Crystal	Symmetry	Case	Theory	Remark	Result
Si-Ge bond breaking by F⁻(aq) in SiGe modeled as a SiH2F-GeH3 cluster	-	plus 3 explicit H2O, etchant conc. 1 M, proceeding associatively	ωB97M-V/SMD//B3LYP-D4	this method missed its lab check	relative Gibbs energy of the post-reaction complex (25 °C, separated reactants as zero) -92.1 kJ mol⁻¹
H at an interstitial site in amorphous In-Ga-Zn oxide (In:Ga:Zn = 5:1:3 at. ratio)	-	structure 6, 168 atoms per cell	HISS	a learned potential made the glass; not checked against measurements	charge transition level ε(+1/-1) below the CBM using the lowest-energy site of each charge state (-1 state restricted to the hydride) -0.97 eV; thermodynamic (+1/-1) level measured downwards from the conduction band minimum, with the site optimized separately for each charge state -0.63 eV
perovskite SrTiO3	-	(110) film at -2% biaxial strain, space group Imm2, pseudocubic axes a ≤ b	PBEsol on r2SCAN+rVV10 geometries	not checked against measurements	mean Born effective charge Z*_aa of Sr 2.55 e; site-averaged b-axis Born effective charge of strontium 2.55 e; mean Born effective charge Z*_cc of Sr 2.51 e; mean Born effective charge Z*_aa of Ti 7.20 e; site-averaged b-axis Born effective charge of titanium 7.20 e; mean Born effective charge Z*_cc of Ti 7.38 e
pristine α-Al2O3(0001)	-	surface Al atom (bonded to 3 O, and to O of the adsorbate; 0.4 Å above the adsorbate-free surface's top heavy atom) beside reacted HCOOH (split into CHO2 (on Al) and H (on O)), adsorbate coverage of 0.73 per nm²	r2SCAN on r2SCAN+rVV10 geometries	other products may be lower	Al Bader charge (ground state) 2.49 e; net Bader charge of the core-ionized aluminum atom, core-hole charge included 2.99 e
the gas-phase dissociation SO2Br2⁺ → SOBr2 + O⁺	-	-	ωB97M-V//ωB97X-D3(BJ)	not checked against measurements	energy of dissociation at 0 K 6.72 eV
CH3* → CH2* + H* on the Si-terminated tetragonal MoSi2(112) surface	-	-	harmonic transition-state theory on optB88-vdW//rev-vdW-DF2	the same calculation in rev-vdW-DF2 missed its lab check on barriers; the surface itself rearranges	log10 of the forward rate coefficient in s⁻¹ at 200 °C -3.0; log10 of the forward rate coefficient in s⁻¹ at 300 °C -0.4; log10 of the forward rate coefficient in s⁻¹ at 400 °C 1.5; log10(k_rev/s⁻¹) at 300 °C, per site at unit coverages 3.7
wz-ZnO with a cation-site Mg concentration of 8.33%	-	zero stress, one Zn44Mg4O48 SQS supercell, coherent switching path through the planar layered-hexagonal structure	PBEsol	-	c-axis spontaneous polarization, half the polarization change on switching 85.0 μC/cm2
amorphous phase of In-Ga-Zn-O with 4:1:1 cation stoichiometry	-	In atom (bonded to 5 O; to 6 O without the defect; 2.57 Å from the defect) at an O vacancy (charge +2; the missing O was bonded to 3 In and 1 Zn; nearest metals In at 2.4 Å, In at 2.6 Å, Zn at 2.6 Å, In at 2.7 Å and In at 3.3 Å)	LAK on r2SCAN geometries	such values missed their lab check, which had only other elements; a learned potential made the glass	nuclear quadrupole interaction constant C_Q(¹¹⁵In) 348 MHz
a free-standing (-111) film of 4 cation layers cut from monoclinic (P21/c) HfO2	-	bare	r2SCAN on r2SCAN+rVV10 geometries	not checked against measurements	surface energy per unit area (mean of both faces) 1.26 J/m^2; energy above the bulk monoclinic (P21/c) polymorph 428.5 meV per cation; absolute value of the vacuum-level discontinuity across the film 0.00 eV
gas-phase dissociative electron attachment e⁻ + SnH3Et → SnH3 + C2H5⁻	-	-	ωB97M-V//ωB97X-D3(BJ)	not checked against measurements	thermodynamic threshold energy at 0 K 2.97 eV
the transition state of the gas-phase ligand exchange Rh(CH2CHCH2)3 + SiH3N(CH3)2 → Rh(CH2CHCH2)2(N(CH3)2) + SiH3CH2CHCH2	-	singlet path, step 2 of 2	ωB97X-D3(BJ)	-	distance between the Rh and C atoms whose bond is broken in the reaction 3.25 angstrom; Mayer bond order of the Rh–C bond broken in the reaction 0.05; distance between the Si and N atoms whose bond is broken in the reaction 2.94 angstrom; Mayer bond order of the Si–N bond broken in the reaction 0.08; Rh–N distance (bond formed in the reaction) 2.02 angstrom; MBO(Rh–N) for the bond formed during the reaction 0.55
polar dissociation of an isolated WSF4 molecule to WF4⁺ and S⁻ by electron impact	-	-	r2SCAN-D4//ωB97X-D3(BJ)	not checked against measurements	thermodynamic threshold energy at 0 K 11.89 eV
3R-MoS2	R3m	P on S's site, on the 3a site with 3 Mo neighbours at a mean 2.40 Å, in the growth that favours it most, with chemical potentials relative to the elements of -0.28 eV for P and -0.9 eV for S	r2SCAN+rVV10 with HSE06 band edges + a hydrogenic model with r2SCAN's band mass	not checked against measurements	energy of formation for net charge 0 with the electron chemical potential at the VBM 1.27 eV
yttrium–technetium neutral-atom pair in isolation	-	lowest-energy state found, with respect to the isolated atoms	scalar-relativistic Hartree-Fock	not checked against measurements	E_int at R = 0.3 Å 10163.6 eV; E_int at R = 0.35 Å 6866.1 eV; E_int at R = 0.4 Å 4895.6 eV; E_int at R = 0.45 Å 3449.1 eV; E_int at R = 0.5 Å 2470.0 eV; E_int at R = 0.6 Å 1378.0 eV
interstitial Ir in amorphous Ti42C17N41	-	geometry-optimized from the largest cavities, site average	RPBE on r2SCAN geometries	the same calculation in r2SCAN missed its lab check; a learned potential made the glass; single hops understate the barrier to diffusion	migration barrier of the lowest-energy single hop, relative to its starting site 1.26 eV; solution energy at the saddle point of the lowest-barrier hop, relative to bulk Ir 2.22 eV
α-cristobalite SiO2 (101) with silanol number α_OH = 4.9 nm⁻² (single silanols)	-	surface O atom (bonded to H and Si, and to Hf of the adsorbate; donating an H bond to O; level with the adsorbate-free surface's top heavy atom) beside the adsorbed product of the step O-HfCl3* + H2Se → O-HfCl2(SeH)* + HCl (earlier: HfCl4 binds at O-H and loses Cl as HCl), adsorbate coverage of 0.61 per nm²	r2SCAN on r2SCAN+rVV10 geometries	the product may have lower forms	O Bader charge (ground state) -1.48 e; net Bader charge of the core-ionized oxygen atom, core-hole charge included -1.05 e
Pd3P	Pnma	-	rev-vdW-DF2	-	closest Pd–Pd separation 2.814 angstrom; d_min(P-Pd) 2.318 angstrom
Mo(110) surface with a 1/2 ML (2×1) oxygen overlayer in threefold sites	-	surface Mo atom (bonded to 2 O and 10 Mo, and to O of the adsorbate; 1.1 Å below the adsorbate-free surface's top heavy atom) beside intact adsorbed tricarbonyl(1,3-cyclohexadiene)ruthenium, adsorbate coverage of 0.89 per nm²	r2SCAN ΔSCF on r2SCAN+rVV10 geometries	its lab check passed, but had no case like this; at best metastable, as a reacted form is lower	Mo 3d5/2 core-level binding energy relative to E_F (calibrated against one experimental peak) 228.34 eV; Mo 3d5/2 binding energy shift relative to the substrate peak 0.45 eV; initial-state Mo 3d5/2 chemical shift referenced to the substrate signal 0.56 eV; Mo 3d5/2 XPS shift due to final-state effects, measured from the substrate's own peak -0.11 eV
Si2ON2	Cmc21	C on Si's site	r2SCAN with HSE06 band edges	an unsure finite-size correction; the host's gap may be too narrow; the carriers probably lie mostly on the host's atoms	transition level (0/2-) above E_v 5.24 eV; transition level (0/2-) below E_c 1.38 eV
InGaZnO4 in the amorphous state	-	In atom (neighbours O at 2.09, 2.11, 2.11, 2.20 and 2.39 Å; nearest metal Zn at 3.28 Å; 2.47 Å from the defect) at an O vacancy holding one H (charge 0; as H on metal; the missing O was bonded to 3 In and 1 Ga; nearest metals Ga at 1.7 Å, In at 2.0 Å, In at 2.3 Å, In at 2.5 Å and Ga at 3.4 Å)	LAK on r2SCAN geometries	not checked against measurements; a learned potential made the glass; the isotropic part lacks core polarization; this form is never the stable one in HSE06	A_iso(¹¹⁵In) 164 MHz; ¹¹⁵In HFCC (smallest-magnitude principal component) 162 MHz; principal ¹¹⁵In hyperfine coupling constant of intermediate magnitude 162 MHz; largest-magnitude principal value of the ¹¹⁵In hyperfine tensor 170 MHz
dissociative electron capture by gaseous IrH2F2 to give IrHF2 + H⁻	-	-	PBE0-D3(BJ)//ωB97X-D3(BJ)	not checked against measurements	thermodynamic threshold energy at 0 K 1.91 eV
Pca2_1 ZrO2:(Y,Ge) with 6.25% Y and 3.12% Ge on the cation sublattice and 1.56% charge-compensating V_O on the O sublattice	-	fully relaxed (zero stress), one Zr29Y2GeO63 SQS realization, single ferroelectric domain, Voigt axes 1 ∥ long lattice vector and 3 ∥ P counted from fluorite	r2SCAN+rVV10	not checked against measurements	elastic stiffness C44 70 GPa; elastic stiffness C55 65 GPa; elastic stiffness C66 104 GPa
Si dangling bond (back-bonded to two Ge and one O) near the HfO2/SiO2/Si0.75Ge0.25(001) interface with Si0.75Ge0.25 strained to Si	-	0.4 Å into the Si0.75Ge0.25 from interface 4, the lower (001) face of Si0.75Ge0.25 against SiO2, total charge 0, reaction: Si• + H2 → Si-H + H	LC-ωPBE + transition-state theory with a kT/h prefactor	one path at one site in one model; the released atom ends up bonded, not free; the same calculation in HSE06 missed its lab check	lg(k_f/s⁻¹), ZPE-corrected, at 125 °C 2.6; lg(k_f/s⁻¹), ZPE-corrected, at 400 °C 7.0
gas-phase reaction Ti(OtBu)4 + SiH4 → TiH(OtBu)3 + SiH3(OtBu)	-	-	ωB97M-V//PBE0-D3(BJ)	not checked against measurements	298 K reaction enthalpy 68.3 kJ mol⁻¹; Gibbs free energy of reaction at 298 K and 1 bar 57 kJ mol⁻¹; Gibbs free energy of reaction at 500 K and 1 bar 48 kJ mol⁻¹; Gibbs free energy of reaction at 700 K and 1 bar 38 kJ mol⁻¹